Simulation summary

Q: What does r2SCAN give for the Fe-Ru-Pd compound Fe5RuPd4 (space group Cmmm) (-3% equibiaxial strain in (100))?
A: The net magnetic moment μ is 1.73 μ_B/atom.

Task: estimate the BEEF-vdW result for Ir3Co4 (space group Immm).
Answer: net magnetic moment μ 0.78 μ_B/atom